Formula	Space group	Case	Theory	Result
monoclinic Al6La4O18Sr2	Pm	-	r2SCAN meta-GGA	theoretical E_g^dir 2.80 eV
HfWSi	Pnma	-	r2SCAN meta-GGA	incompressibility 210 GPa
orthorhombic Cs2CuSe4Ta	Fddd	-	r²SCAN+rVV10	magnetic moment per atom 0.00 μ_B/atom
monoclinic Bi2MoO9TiZn	C2	-	r²SCAN+rVV10	crystal density 7.12 g/cm3; energy above the convex hull of competing phases 56 meV/atom; atomisation energy per atom 5.17 eV/atom
tetragonal Ge2Hf2NiPS	P4/nmm	(001) face	the study of adsorption in HSE06 (starting from r²SCAN's structures)	E_ad of H using HSE06 0.93 eV; ΔE_ads(CO) at the HSE06 level -0.44 eV; difference in adsorption energy (H minus CO) at the HSE06 level 1.37 eV
tetragonal FeO5Re	P4/n	-	r²SCAN+U+rVV10	crystal density 6.10 g/cm3; energy above the convex hull of competing phases 51 meV/atom
trigonal BaBi3Na2O13Tc	P-3	-	DD-RSH-CAM with spin-orbit coupling	theoretical DD-RSH-CAM E_g(min. direct) − E_g(fundamental) 0.04 eV
orthorhombic magnesium aluminate	Pmma	-	HSE06 hybrid DFT	theoretical E_gap 6.45 eV
monoclinic AsC3F8N3	C2/c	(010) face	r²SCAN+rVV10	surface formation energy 0.14 J m⁻²
cubic AuIn2	Fm-3m	(111) face	r2SCAN meta-GGA	surface formation energy 0.65 J m⁻²
cubic BiK3Te3	P213	H_i center	the study of a defect (r²SCAN+rVV10, against HSE06's band edges)	defect formation energy E_f (E_F at midgap, most favorable chemical potentials) 1.50 eV; ΔE_form(H_i, q = +1) at the VBM 0.43 eV
triclinic thallium niobate	P1	-	r2SCAN meta-GGA	magnetic moment per atom 0.00 μ_B/atom
Th2CdZnAs2N2	Pccm	-	r²SCAN+rVV10	formation energy from the elements -1.30 eV/atom
monoclinic NO2SmTi	Pc	-	r²SCANh	crystal density 6.90 g/cm3
monoclinic CaMnO8P2	C2/m	-	r²SCAN+U	maximum local magnetic moment 2.55 μB; magnetisation μ_0M 0.00 T; lowest energy among non-FM spin configurations, referenced to FM -5 meV per magnetic atom
monoclinic AuFe3Pd2	C2/m	-	r2SCAN meta-GGA	formation energy from the elements -0.05 eV/atom
cubic CaFe3O12Ti4	Im-3	-	HSE06 hybrid DFT	mean atomic volume 10.3 Å³/atom
Co3Rh4Ge	I4/mmm	-	r2SCAN meta-GGA	maximum local magnetic moment 2.30 μB; magnetisation μ_0M 1.03 T; absolute spin polarisation at the Fermi level 57 %; lowest energy among non-FM spin configurations, referenced to FM 64 meV per magnetic atom
hexagonal Ba2GaNbO6	P63/mmc	-	r2SCAN meta-GGA	mean atomic volume 13.5 Å³/atom
orthorhombic AcGeSn	Cmcm	-	DFT-LDA	modulus of elasticity in shear 31 GPa; Young's modulus (Y) 79 GPa
PbBr2	P-3m1	(0001) surface	r²SCAN+rVV10	surface formation energy 0.09 J m⁻²
trigonal magnesium niobate	P-3	-	r2SCAN meta-GGA	modulus of elasticity in shear 66 GPa; Young's modulus (Y) 168 GPa
trigonal Li8NaSb3	P-3m1	-	optB86b-vdW	theoretical E_gap 0.79 eV
perovskite lanthanum vanadite	Pnma	(100) face	r2SCAN meta-GGA	surface formation energy 1.40 J m⁻²